Computed values

When LaYO3 (P-6m2, No. 187) (+0.8% isotropic strain within the (0001) plane) is calculated with HSE06 hybrid DFT, the a-axis lattice constant is 6.185 Å, the lattice parameter c is 3.130 Å, the D_calc is 4.417 g/cc, the average nearest-neighbor distance ⟨d_NN⟩ is 2.338 Å, the smallest first-neighbour distance of yttrium is 2.314 Å and the longest Y–neighbour distance in the first coordination sphere is 2.314 Å. When RaO (P63/mmc, No. 194) is calculated with MS0, the median photon energy hν for optical transitions is 7.925 eV. When MoMnFeZn (F-43m) is calculated with DFT (PBEsol), the cell volume per atom is 12 Å³/atom. We ran HSE06 hybrid DFT on Pt4Co4Ga (I4/mmm, No. 139) and found that its ΔH_f is -0.4 eV per atom. We ran DFT (PBEsol) on Ir4CoAl5 (P4/mmm, No. 123) (+2.4% biaxial strain parallel to (001), zero out-of-plane strain) and found that its total magnetic moment per atom is 0.0 Bohr magnetons per atom. When NbMoN2 (R-3m, No. 166) is calculated with WC, the density of states N(E) averaged over approximately E_F ± 0.2 eV is 0.681 states/eV per atom and the ⟨v_F⟩ is 5.230 10⁵ m/s. When CdSc2CSn (P4/mmm, No. 123) is calculated with BEEF-vdW, the cell volume per atom is 19 Å³/atom. We ran WC on TaPt3 (Pm-3m, No. 221) (+1% isotropic strain within the (110) plane) and found that its density of states N(E) averaged over approximately E_F ± 0.2 eV is 1.273 states/eV per atom, its ⟨v_F⟩ is 2.523 10⁵ m/s, its strain energy per atom is 3.582 meV atom⁻¹ and its mean biaxial stress (tension positive) is 3.789 GPa. We ran DFT (PBEsol) on Y4Ag3Zn (P4/mmm, No. 123) (-2% isotropic strain within the (001) plane) and found that its density of states N(E) averaged over approximately E_F ± 0.2 eV is 0.735 states/eV per atom, its strain energy per atom is 4.587 meV atom⁻¹ and its mean biaxial stress (tension positive) is -1.686 GPa. We ran HSE06 hybrid DFT on Y2PdZnO6 (R-3, No. 148) and found that its cell volume per atom is 12 Å³/atom. We ran PET-OMat-S (machine-learned potential) on YS (P63/mmc, No. 194) (wurtzite input cell) and found that its energy relative to the rock-salt phase is 231.9 meV atom⁻¹. When Hg3BeS2Se2 (Cmm2, No. 35) is calculated with TM, the median photon energy hν for optical transitions is 3.655 eV. We ran DFT (PBEsol) on MgRh6Ni (C2/m, No. 12) and found that its ΔH_f is -0.1 eV per atom. When CaCdOS (P63mc, No. 186) is calculated with DFT (PBEsol), the effective mass of electrons is 0.25 m0. When ordered PbS0.5Te0.5 (R3m, No. 160) (+1% isotropic strain within the (0001) plane) is calculated with vdW-DF, the computed minimum direct band gap is 0.769 eV. When Sr4Au4AsPBi2 (P3m1) (on the lattice of Sr4Ag4AsPBi2) is calculated with optB88-vdW, the computed bandgap energy is 0.0 eV. When PdPt5 (C2/m, No. 12) (at a pressure of 7.5 GPa) is calculated with r2SCAN meta-GGA, the density of states N(E) averaged over approximately E_F ± 0.2 eV is 1.653 states/eV per atom. We ran PET-OMAD-S (machine-learned potential) on W2GePt3 (Cm, No. 8) and found that its cell volume per atom is 15 Å³/atom. We ran r2SCAN meta-GGA on Heusler TiFe2Ge and found that its ΔH_f is -0.3 eV per atom. When Cd2SSe (Cccm) is calculated with DFT-LDA (remark: doubtful: it includes the strain energy of another functional's geometry), the ΔH_f is -0.6 eV per atom. We ran SCAN+rVV10 on MgTaCu4 (F-43m, No. 216) (+1.5% biaxial strain parallel to (001), zero out-of-plane strain) and found that its computed bandgap energy is 0.0 eV. When Pt4Au2Ag3 (C2/m, No. 12) is calculated with r2SCAN meta-GGA, the D_calc is 16.94 g/cc, the average nearest-neighbor distance ⟨d_NN⟩ is 2.803 Å, the a-axis lattice constant is 9.141 Å, the lattice constant b is 3.977 Å, the lattice parameter c is 8.578 Å and the lattice angle β of the conventional cell is 109.7 °. We ran DFT (PBEsol) on Zn2BeCd3Se6 (P3m1, No. 156) and found that its computed minimum direct band gap is 0.686 eV. We ran r2SCANh on SnBiSbTe4 (P21/m, No. 11) and found that its computed bandgap energy is 0.9 eV.